trigonal Ta2CdBa3O9 [P-3m1], electron transport by r2SCAN with spin–orbit coupling → Seebeck coefficient at 300 K (doping 1e+18 per cm³) -536 μV/K, Seebeck coefficient at 300 K (doping 1e+19 per cm³) -340 μV/K, Seebeck coefficient at 300 K (doping 1e+20 per cm³) -166 μV/K, Seebeck coefficient at 300 K (doping 1e+21 per cm³) -83 μV/K
orthorhombic Pb2O3 [Cmcm], valence-band holes by HSE06 with spin–orbit coupling → Seebeck coefficient at 300 K (doping 1e+18 per cm³) 630 μV/K, Seebeck coefficient at 300 K (doping 1e+19 per cm³) 434 μV/K, Seebeck coefficient at 300 K (doping 1e+20 per cm³) 249 μV/K, Seebeck coefficient at 300 K (doping 1e+21 per cm³) 123 μV/K
orthorhombic PtNa2O2 [Immm], valence-band holes by HSE06 with spin–orbit coupling → Seebeck coefficient at 300 K (doping 1e+18 per cm³) 777 μV/K, Seebeck coefficient at 300 K (doping 1e+19 per cm³) 579 μV/K, Seebeck coefficient at 300 K (doping 1e+20 per cm³) 381 μV/K, Seebeck coefficient at 300 K (doping 1e+21 per cm³) 189 μV/K
orthorhombic Sr3SeS2 [Immm], electron transport by r2SCAN with spin–orbit coupling → Seebeck coefficient at 300 K (doping 1e+18 per cm³) -495 μV/K, Seebeck coefficient at 300 K (doping 1e+19 per cm³) -300 μV/K, Seebeck coefficient at 300 K (doping 1e+20 per cm³) -124 μV/K, Seebeck coefficient at 300 K (doping 1e+21 per cm³) -30 μV/K
monoclinic CdCu2GeTeSe3 [Cm], electron transport by r2SCAN with spin–orbit coupling (remark: The undoped crystal's own electrons and holes change the coefficient by 10 μV/K or more up to 10¹⁸ per cm³ at 600 K and up to 10¹⁹ at 900 K, and the second set's often at heavier doping and lower temperature too. Those values hang on the gap, and on giving electrons and holes the same relaxation time. r2SCAN usually makes a gap too narrow. HSE06 gives these bands a gap of 0.72 eV) → Seebeck coefficient at 300 K (doping 1e+18 per cm³) -130 μV/K, Seebeck coefficient at 300 K (doping 1e+19 per cm³) -76 μV/K, Seebeck coefficient at 300 K (doping 1e+20 per cm³) -47 μV/K
trigonal Mo2WTe6 [P3m1], electron transport by r2SCAN with spin–orbit coupling (remark: The undoped crystal's own electrons and holes change the coefficient by 10 μV/K or more up to 10¹⁸ per cm³ at 600 K and up to 10¹⁹ at 900 K, and the second set's often at heavier doping and lower temperature too. Those values hang on the gap, and on giving electrons and holes the same relaxation time. r2SCAN usually makes a gap too narrow. HSE06 gives these bands a gap of 0.87 eV) → Seebeck coefficient at 300 K (doping 1e+18 per cm³) -599 μV/K, Seebeck coefficient at 300 K (doping 1e+19 per cm³) -403 μV/K, Seebeck coefficient at 300 K (doping 1e+20 per cm³) -219 μV/K, Seebeck coefficient at 300 K (doping 1e+21 per cm³) -69 μV/K
triclinic Nb2S9 [P-1], valence-band holes by r2SCAN with spin–orbit coupling (remark: The undoped crystal's own electrons and holes change the coefficient by 10 μV/K or more up to 10¹⁸ per cm³ at 900 K, and the second set's often at heavier doping and lower temperature too. Those values hang on the gap, and on giving electrons and holes the same relaxation time. r2SCAN usually makes a gap too narrow. HSE06 gives these bands a gap of 2.04 eV) → Seebeck coefficient at 300 K (doping 1e+18 per cm³) 633 μV/K, Seebeck coefficient at 300 K (doping 1e+19 per cm³) 435 μV/K, Seebeck coefficient at 300 K (doping 1e+20 per cm³) 242 μV/K, Seebeck coefficient at 300 K (doping 1e+21 per cm³) 62 μV/K
monoclinic GaCuOS [P21/c], valence-band holes by HSE06 with spin–orbit coupling → Seebeck coefficient at 300 K (doping 1e+18 per cm³) 686 μV/K, Seebeck coefficient at 300 K (doping 1e+19 per cm³) 488 μV/K, Seebeck coefficient at 300 K (doping 1e+20 per cm³) 294 μV/K, Seebeck coefficient at 300 K (doping 1e+21 per cm³) 114 μV/K
monoclinic InSbSe4 [P2/m], valence-band holes by HSE06 with spin–orbit coupling → Seebeck coefficient at 300 K (doping 1e+18 per cm³) 24 μV/K, Seebeck coefficient at 300 K (doping 1e+19 per cm³) 255 μV/K, Seebeck coefficient at 300 K (doping 1e+20 per cm³) 135 μV/K, Seebeck coefficient at 300 K (doping 1e+21 per cm³) 57 μV/K
monoclinic TaLi2O3 [C2/m], electron transport by r2SCAN with spin–orbit coupling (remark: The undoped crystal's own electrons and holes change the coefficient by 10 μV/K or more up to 10¹⁸ per cm³ at 600 K and up to 10²⁰ at 900 K, and the second set's often at heavier doping and lower temperature too. Those values hang on the gap, and on giving electrons and holes the same relaxation time. r2SCAN usually makes a gap too narrow. HSE06 gives these bands a gap of 1.46 eV) → Seebeck coefficient at 300 K (doping 1e+18 per cm³) -643 μV/K, Seebeck coefficient at 300 K (doping 1e+19 per cm³) -446 μV/K, Seebeck coefficient at 300 K (doping 1e+20 per cm³) -253 μV/K, Seebeck coefficient at 300 K (doping 1e+21 per cm³) -88 μV/K
CuCo4GaS8 [F-43m], holes by r2SCAN with spin–orbit coupling (remark: The undoped crystal's own electrons and holes change the coefficient by 10 μV/K or more up to 10¹⁸ per cm³ at 600 K and up to 10²⁰ at 900 K, and the second set's often at heavier doping and lower temperature too. Those values, of which some even have their sign reversed, hang on the gap, and on giving electrons and holes the same relaxation time. r2SCAN usually makes a gap too narrow. HSE06 gives these bands a gap of 1.56 eV) → Seebeck coefficient at 300 K (doping 1e+18 per cm³) 812 μV/K, Seebeck coefficient at 300 K (doping 1e+19 per cm³) 614 μV/K, Seebeck coefficient at 300 K (doping 1e+20 per cm³) 416 μV/K, Seebeck coefficient at 300 K (doping 1e+21 per cm³) 218 μV/K
monoclinic ordered Mg0.5Cd0.5Te [Cm], electron transport by HSE06 with spin–orbit coupling → Seebeck coefficient at 300 K (doping 1e+18 per cm³) -255 μV/K, Seebeck coefficient at 300 K (doping 1e+19 per cm³) -95 μV/K, Seebeck coefficient at 300 K (doping 1e+20 per cm³) -25 μV/K